First-principles data

clean TiN (100) facet, reaction [C2H6N]* + Ru(cymene)(chd) → [C2H6N]Ru(cymene)* + chd (Ru(cymene)(chd) = (1,3-cyclohexadiene)(p-cymene)ruthenium) at a full inhibitor layer of bis(dimethylamino)dimethylsilane (bound by SiMe2(NMe2)2 → SiC4H12N* + C2H6N*; 1.1 per nm²), supercell area 1.78 nm², p<sub>gas</sub> = 10 Pa | transition-state theory on optB88-vdW//r²SCAN+rVV10 (remark: not checked against measurements; a spectator ligand has slipped on or left its metal; from a constrained structure, not a true saddle; with estimated vibrations) | lg(r<sub>net</sub> / s⁻¹) per site, competing pathways excluded, T = 150 °C: -24.1 | lg(r<sub>net</sub> / s⁻¹) per site, competing pathways excluded, T = 250 °C: -20.0 | lg(r<sub>net</sub> / s⁻¹) per site, competing pathways excluded, T = 350 °C: -17.2
bare W(110) slab, reaction MoF6 → MoF5* + F* at a full inhibitor layer of butanethiol (bound by BuSH → C4H9S* + ½ H2; 6.1 per nm²), less one molecule per cell,, supercell area 1.48 nm², p<sub>gas</sub> = 10 Pa | transition-state theory on rev-vdW-DF2//r²SCAN+rVV10 (remark: not checked against measurements; an unconfirmed saddle; the inhibitors move aside, over an unknown barrier; the product can fall back, so it assumes a further step that takes 1 s; the reference layer relaxed to a lower form; with estimated vibrations) | lg(r<sub>net</sub> / s⁻¹) per site, competing pathways excluded, T = 250 °C: 4.2 | lg(r<sub>net</sub> / s⁻¹) per site, competing pathways excluded, T = 400 °C: 4.1 | lg(r<sub>net</sub> / s⁻¹) per site, competing pathways excluded, T = 550 °C: 3.7
amorphous SiO<sub>2</sub> with 4.1×10¹⁴ OH/cm², reaction [C4H9O3P]H* + Ru(EtCp)(dmpd) → [C4H9O3P]Ru(EtCp)* + Hdmpd (Ru(EtCp)(dmpd) = (2,4-dimethylpentadienyl)(ethylcyclopentadienyl)ruthenium) at a full inhibitor layer of butylphosphonic acid (bound by BuPO3H2 + OH* → PC4H10O3* + H2O; 3.4 per nm²), supercell area 1.45 nm², p<sub>gas</sub> = 10 Pa | transition-state theory on rev-vdW-DF2//r²SCAN+rVV10 (remark: not checked against measurements; a higher saddle may lie on the way; an unconfirmed saddle; one patch of a glass that a learned potential made; the separated products may be too high; the slab has a lower form; with estimated vibrations) | lg(r<sub>net</sub> / s⁻¹) per site, competing pathways excluded, T = 250 °C: -10.9 | lg(r<sub>net</sub> / s⁻¹) per site, competing pathways excluded, T = 350 °C: -9.3
amorphous HfO<sub>2</sub> with 6.7×10¹⁴ OH/cm², reaction O-H* + Hf(NMe2)4 → O-Hf(NMe2)3* + HNMe2 (Hf(NMe2)4 = tetrakis(dimethylamido)hafnium) at a full inhibitor layer of imidazole (bound by imidazole + OH* → C3H3N2* + H2O; 3.3 per nm²), less one molecule per cell,, supercell area 1.19 nm², p<sub>gas</sub> = 10 Pa | transition-state theory on optB88-vdW//r²SCAN+rVV10 (remark: not checked against measurements; from a constrained structure, not a true saddle; one patch of a glass that a learned potential made; with estimated vibrations) | lg(r<sub>net</sub> / s⁻¹) per site, competing pathways excluded, T = 150 °C: 4.1 | lg(r<sub>net</sub> / s⁻¹) per site, competing pathways excluded, T = 250 °C: 4.1 | lg(r<sub>net</sub> / s⁻¹) per site, competing pathways excluded, T = 350 °C: 4.0
bare Ru(0001), reaction C3H7O* + H2O → iPrOH + OH* at a full inhibitor layer of isopropanol (bound by iPrOH → C3H7O* + ½ H2; 3.8 per nm²), 1.57 nm² cell, gas at 10 Pa | transition-state theory on optB88-vdW//r²SCAN+rVV10 (remark: r2SCAN+rVV10 missed its lab check on layers' densities and losses; a lower path may exist; a structure isn't fully relaxed; includes a rearrangement of the surface; the loss may only thin the layer) | lg(r<sub>net</sub> / s⁻¹) per site, competing pathways excluded, T = 150 °C: -1.3 | lg(r<sub>net</sub> / s⁻¹) per site, competing pathways excluded, T = 250 °C: -0.5 | lg(r<sub>net</sub> / s⁻¹) per site, competing pathways excluded, T = 350 °C: -0.2 | lg(r<sub>net</sub> / s⁻¹) per site, competing pathways excluded, T = 450 °C: 0.0
bare Cu(111) slab, reaction [C4H9S]* + Ru(acac)2(CO)2 → acac* + [C4H9S]Ru(acac)(CO)2 (Ru(acac)2(CO)2 = bis(acetylacetonato)dicarbonylruthenium) at a full inhibitor layer of butanethiol (bound by BuSH → C4H9S* + ½ H2; 6.1 per nm²), less one molecule per cell,, supercell area 1.48 nm², p<sub>gas</sub> = 10 Pa | transition-state theory on r²SCAN+rVV10 (remark: not checked against measurements; a lower path may exist; a surface atom is drawn up, over an unknown barrier; an inhibitor lifts off the surface, over an unknown barrier; from a constrained structure, not a true saddle; the final products' energy is unknown; with estimated vibrations) | lg(r<sub>net</sub> / s⁻¹) per site, competing pathways excluded, T = 150 °C: -49.9 | lg(r<sub>net</sub> / s⁻¹) per site, competing pathways excluded, T = 250 °C: -40.8 | lg(r<sub>net</sub> / s⁻¹) per site, competing pathways excluded, T = 350 °C: -34.5
β-Si3N4(0001) with 6.0 Si-H and 6.0 NH per nm², reaction Si-H* + RuCp2 → Si-Ru(C5H5)* + CpH (RuCp2 = bis(cyclopentadienyl)ruthenium), 1.50 nm² cell, gas at 10 Pa | transition-state theory on optB88-vdW//r²SCAN+rVV10 (remark: r2SCAN+rVV10 missed its lab check on sticking probabilities; a lower path may exist) | lg(r<sub>net</sub> / s⁻¹) per site, competing pathways excluded, T = 150 °C: -21.3 | lg(r<sub>net</sub> / s⁻¹) per site, competing pathways excluded, T = 250 °C: -17.3 | lg(r<sub>net</sub> / s⁻¹) per site, competing pathways excluded, T = 350 °C: -14.5 | lg(r<sub>net</sub> / s⁻¹) per site, competing pathways excluded, T = 450 °C: -12.5
bare Mo(110) slab, reaction Si(OH)(OtBu)3 → Si(OtBu)3* + OH* (Si(OH)(OtBu)3 = tris(tert-butoxy)(hydroxy)silane) at a full inhibitor layer of aniline (bound by aniline → C6H6N* + ½ H2; 2.6 per nm²), less one molecule per cell,, supercell area 1.54 nm², p<sub>gas</sub> = 10 Pa | transition-state theory on optB88-vdW//r²SCAN+rVV10 (remark: not checked against measurements; from a constrained structure, not a true saddle; the product can fall back, so it assumes a further step that takes 1 s; with estimated vibrations) | lg(r<sub>net</sub> / s⁻¹) per site, competing pathways excluded, T = 150 °C: -7.7 | lg(r<sub>net</sub> / s⁻¹) per site, competing pathways excluded, T = 250 °C: -6.0 | lg(r<sub>net</sub> / s⁻¹) per site, competing pathways excluded, T = 350 °C: -7.6